First-principles data

r²SCAN+rVV10 predicts that CaPb2Cl6 (P42/mnm, #136) has a mean Bader charge (Ca) of 1.61 e, a mean Bader charge (Pb) of 1.37 e and a mean Bader charge (Cl) of -0.72 e.

r2SCAN meta-GGA gives La2MgPd3Zn4 (P-4m2) a mean Bader charge (La) of 1.52 e, a mean Bader charge (Mg) of 1.47 e, a mean Bader charge (Pd) of -1.15 e and a mean Bader charge (Zn) of -0.26 e.

r2SCAN meta-GGA gives CaRu2Al9 (P6/mmm, #191) a mean Bader charge (Ca) of 1.30 e, a mean Bader charge (Ru) of -4.61 e and a mean Bader charge (Al) of 0.88 e.

r²SCAN+rVV10 gives CsPbPS4 (Pnma, #62) a mean Bader charge (Cs) of 0.84 e, a mean Bader charge (Pb) of 1.16 e, a mean Bader charge (P) of 1.61 e and a mean Bader charge (S) of -0.90 e.

r2SCAN meta-GGA predicts that Y3Cu2Ge4 (C2/m, #12) has a mean Bader charge (Y) of 1.70 e, a mean Bader charge (Cu) of -0.55 e and a mean Bader charge (Ge) of -1.00 e.

r2SCAN meta-GGA gives Y4Rh3Ga (Pmm2, #25) a mean Bader charge (Y) of 1.59 e, a mean Bader charge (Rh) of -1.75 e and a mean Bader charge (Ga) of -1.09 e.

r2SCAN meta-GGA gives BaSrAgGe3 (Fmmm, #69) a mean Bader charge (Ba) of 1.27 e, a mean Bader charge (Sr) of 1.40 e, a mean Bader charge (Ag) of -0.47 e and a mean Bader charge (Ge) of -0.73 e.

r2SCAN meta-GGA predicts that FeCoB2 (Pmn21, #31) has a mean Bader charge (Fe) of 0.54 e, a mean Bader charge (Co) of 0.25 e and a mean Bader charge (B) of -0.39 e.

r²SCAN+U+rVV10 gives Fe2RhBr8 (Cm) a mean Bader charge (Fe) of 1.29 e, a mean Bader charge (Rh) of 0.71 e and a mean Bader charge (Br) of -0.41 e.

r2SCAN meta-GGA gives MnGe13Si17P (Pm, #6) a mean Bader charge (Mn) of 0.72 e, a mean Bader charge (Ge) of -0.19 e, a mean Bader charge (Si) of 0.17 e and a mean Bader charge (P) of -1.23 e.

r2SCAN meta-GGA predicts that Sc3Zn2Ga (P4/mmm, #123) has a mean Bader charge (Sc) of 1.43 e, a mean Bader charge (Zn) of -1.39 e and a mean Bader charge (Ga) of -1.50 e.

r²SCAN+rVV10 gives RuV2Te6 (C2/c) a mean Bader charge (Ru) of -0.13 e, a mean Bader charge (V) of 1.10 e and a mean Bader charge (Te) of -0.35 e.

r2SCAN meta-GGA gives ZrPd5Au6 (Cmmm, #65) a mean Bader charge (Zr) of 1.92 e, a mean Bader charge (Pd) of -0.06 e and a mean Bader charge (Au) of -0.27 e.

r2SCAN meta-GGA predicts that Rb6HgO4 (P63mc, #186) has a mean Bader charge (Rb) of 0.78 e, a mean Bader charge (Hg) of 0.65 e and a mean Bader charge (O) of -1.34 e.

r2SCAN meta-GGA gives Ac3Ga5SnO14 (P321, #150) a mean Bader charge (Ga) of 1.91 e, a mean Bader charge (Ac) of 2.36 e, a mean Bader charge (Sn) of 2.57 e and a mean Bader charge (O) of -1.37 e.

r2SCAN meta-GGA gives YbNb(BO3)2 (R-3, #148) a mean Bader charge (Yb) of 1.94 e, a mean Bader charge (Nb) of 2.40 e, a mean Bader charge (B) of 2.41 e and a mean Bader charge (O) of -1.53 e.